Formula	Space group	Case	Theory	Remark	Result
ScHfGa6	P4/mmm	-	r2SCAN+SOC	-	near-Fermi-level density of states (DOS, window half-width ≈ 0.4 eV) 0.306 states/eV per atom
hexagonal TiTe$_{2}$	P6$_{3}$mc	nanosheet, 2-layer-thick film	r2SCAN+D3(BJ)-ATM+SOC	-	cleavage energy E$_{cl}$ 0.33 J m-2
orthorhombic BaInAs	Pnma	-	r2SCAN+SOC	-	near-Fermi-level density of states (DOS, window half-width ≈ 0.4 eV) 0.192 states/eV per atom
triclinic NaIBr$_{3}$	P$\bar{1}$	(100) surface plane, 11.1 Å thick film	WC	doubtful: it includes the strain energy of another functional's geometry	surface energy γ 0.14 J m-2